Calculated properties

## K2CdSb(SH)S3 in P-1
r²SCAN+rVV10 results
shortest H–S bond length: 1.35 Å
shortest Sb–S bond length: 2.42 Å
shortest Cd–S bond length: 2.52 Å
shortest K–S bond length: 3.21 Å

## PaOBr in No. 12
r²SCAN+rVV10 results
shortest Pa–O bond length: 2.29 Å
shortest Pa–Br bond length: 3.07 Å

## GeSb in No. 164
r²SCAN+rVV10 results
shortest Ge–Ge bond length: 2.45 Å
shortest Ge–Sb bond length: 2.68 Å

## Nb₂NiSe₂S₄ in No. 12
r²SCAN+rVV10 results
shortest Ni–S bond length: 2.19 Å
shortest Nb–S bond length: 2.47 Å
shortest Nb–Se bond length: 2.64 Å

## inverse perovskite Sc₃InN
r²SCAN results
shortest Sc–N bond length: 2.23 Å
shortest Sc–In bond length: 3.15 Å

## MgV4O8 in C2
r²SCAN+U results
shortest V–O bond length: 1.77 Å
shortest Mg–O bond length: 1.97 Å

## Ca₂GeBr₆ in No. 162
r²SCAN+rVV10 results
shortest Ge–Br bond length: 2.82 Å
shortest Ca–Br bond length: 2.89 Å

## platinum vanadium selenide (PtV₂Se₆) in No. 12
r²SCAN+rVV10 results
shortest V–Se bond length: 2.44 Å
shortest Pt–Se bond length: 2.50 Å

## Hf₅C₄N in No. 71
r²SCAN results
shortest Hf–C bond length: 2.27 Å
shortest Hf–N bond length: 2.31 Å

## Gd₂SiI₂ in No. 164
r²SCAN+rVV10 results
shortest Gd–Si bond length: 2.91 Å
shortest Gd–I bond length: 3.17 Å

## Sc2Hf3N4 in P-3m1
r²SCAN results
shortest Hf–N bond length: 2.23 Å
shortest Sc–N bond length: 2.23 Å

## Pd(AsF₆)₂ in No. 2
r²SCAN+rVV10 results
shortest As–F bond length: 1.69 Å
shortest Pd–F bond length: 2.18 Å

## NiSeO₃ in No. 62
r²SCAN+U results
shortest Se–O bond length: 1.72 Å
shortest Ni–O bond length: 2.07 Å

## barium iron oxide (BaFe₂O₄) in No. 36
r²SCAN+U results
shortest Fe–O bond length: 1.85 Å
shortest Ba–O bond length: 2.69 Å

## BaMn₂O(PO₄)₂ in No. 5
r²SCAN+U results
shortest P–O bond length: 1.51 Å
shortest Mn–O bond length: 1.81 Å
shortest Ba–O bond length: 2.74 Å

## MnAl2(PO4)2(OH)2·8H2O in P-1
r²SCAN+U results
shortest H–O bond length: 0.97 Å
shortest P–O bond length: 1.54 Å
shortest Al–O bond length: 1.86 Å
shortest Mn–O bond length: 2.16 Å

## CrPdP in P-62m
r²SCAN results
shortest Pd–P bond length: 2.38 Å
shortest Cr–P bond length: 2.53 Å

## Mn3VTe8 in R-3m
r²SCAN+rVV10 results
shortest Mn–Te bond length: 2.70 Å
shortest V–Te bond length: 2.71 Å

## TlNbOI₄ in No. 5
r²SCAN+rVV10 results
shortest Nb–O bond length: 1.77 Å
shortest Nb–I bond length: 2.78 Å
shortest Tl–I bond length: 3.49 Å

## V₂GeC MAX phase
r²SCAN results
shortest V–C bond length: 2.04 Å
shortest V–Ge bond length: 2.60 Å

## lanthanum ruthenium carbide (La₂RuC) in No. 71
r²SCAN+rVV10 results
shortest Ru–C bond length: 1.95 Å
shortest La–C bond length: 2.58 Å

## Sc-Hf-Fe compound ScHf₂Fe₃ in No. 123
r²SCAN results
shortest Hf–Fe bond length: 2.65 Å
shortest Sc–Fe bond length: 2.73 Å

## Zr-Au-Ga compound ZrAuGa in No. 187
r²SCAN results
shortest Au–Ga bond length: 2.56 Å
shortest Zr–Au bond length: 2.89 Å
shortest Zr–Ga bond length: 2.89 Å

## Tl3Ni2F7 in Cmmm
r²SCAN+U+rVV10 results
shortest Ni–F bond length: 1.96 Å
shortest Tl–F bond length: 2.85 Å